At the MS2 level, rhombohedral Sc4Sb3AsO12 (R3m) shows a calculated band gap of 3.76 eV.
According to HSE06, the (100) surface plane of orthorhombic HfSbTe (Immm) (3.8 Å film) has a calculated band gap of 0.70 eV.
At the PBEsol level, the (101) surface plane of tetragonal Mg4AlSn (P4/mmm) (11.6 Å film) shows a calculated band gap of 0.00 eV.
At the HISS level, orthorhombic Y6Au5Sn (Cmmm) shows a calculated band gap of 0.00 eV.
According to HSE06, the (11-20) surface plane of hexagonal Sc4GaAlN2 (P-6m2) (6.4 Å film) has a calculated band gap of 0.00 eV.
According to HSE06+D3, orthorhombic ScSeCl (Pmmn) has a calculated band gap of 2.37 eV.
At the HSE06 level, a (100) film of SrZn2As2 (about 8 Å thick (on the ordered crystal's own axes)) shows a calculated band gap of 0.43 eV.
According to r2SCAN+D3(BJ)-ATM, the (100) surface plane of tetragonal Lu2Cu2In (P4/mbm) (7.2 Å film) has a calculated band gap of 0.00 eV.
According to r2SCAN, the (10-10) surface plane of hexagonal ScZrIn (P6_3/mmc) (8.6 Å film) has a calculated band gap of 0.00 eV.
According to HSE06, the (100) surface plane of monoclinic Pt5Sn (C2/m) (8.3 Å film) has a calculated band gap of 0.00 eV.
At the PBEsol level, Mg3Y3PtAgAl (P-6) shows a calculated band gap of 0.00 eV.
At the HSE06 level, orthorhombic Mg12Ag2AlGa (Cmmm) shows a calculated band gap of 0.00 eV.